First-principles data

## ordered Sr2Mg0.5Zn0.5Sb2 (Cm), (001)-plane biaxial strain: -1.5%
r2SCAN results
computed lowest direct band-gap energy E_dir: 1.113 eV

## Na2MgSiS4 (I-42m), on the lattice of Na2MgGeS4
PBEsol results
electron effective mass m*: 0.26 m_0

## C5 Fe1 O5 (C2/c), P = 4 GPa
rVV10 results
remark: doubtful: two programs disagree under rVV10
electron effective mass m*: 4.58 m_0

## Cd1 Ge1 K2 S1 Se3 (P2)
r2SCAN results
electron effective mass m*: 0.50 m_0